According to DFT-PBEsol, MgCu2-type YFe<sub>2</sub> has a net magnetic moment of 0.93 μB per atom. In experiments on it, the saturation moment per atom is 0.967 μB (0 K).

At the r2SCAN+D3 level, tetragonal CeRu₂Si₂ (space group I4/mmm, no. 139) shows a net magnetic moment of 0.19 μB per atom.

At the revPBE+D3 level, CaFe4Sb12 (space group Im-3) shows a net magnetic moment of 0.12 μB per atom.

At the HSEsol level, L21 Ru<sub>2</sub>MnGe (remark: in its own antiferromagnetic order) shows a net magnetic moment of 0.00 μB per atom.

At the optB86b-vdW level, monoclinic copper(II) fluoride (remark: in its own antiferromagnetic order) shows a net magnetic moment of 0.00 μB per atom.

According to BEEF-vdW, MoI<sub>2</sub> (molybdenum diiodide) (space group Cmce, orthorhombic) has a net magnetic moment of 0.00 μB per atom.

According to HSEsol, L21 Ni<sub>2</sub>TiSn has a net magnetic moment of 0.00 μB per atom.

According to hybrid DFT (HSE06), TiOBr (titanium oxybromide) (space group Pmmn, orthorhombic) (remark: in its own antiferromagnetic order) has a net magnetic moment of 0.00 μB per atom.

According to rVV10, the chromium boride Cr<sub>5</sub>B<sub>3</sub> (space group I4/mcm, tetragonal) has a net magnetic moment of 0.00 μB per atom.

At the r2SCAN+D3 level, A15 niobium-germanium shows a net magnetic moment of 0.12 μB per atom.

According to OFR2, alpha-nickel(II) sulfide has a net magnetic moment of 0.00 μB per atom.

At the DFT (r2SCAN) level, inverse spinel copper ferrite (space group Imma, orthorhombic) shows a net magnetic moment of 0.14 μB per atom. As measured, CuFe2O4 (spinel, Fd-3m) has a saturation moment per atom of 0.186 μB (0 K).